Crystal & Space group & Functional & Shear modulus [GPa] & Young's modulus [GPa] \\
\hline
Hf2Sn & Pnma & r2SCAN+rVV10 & 59 & 153 \\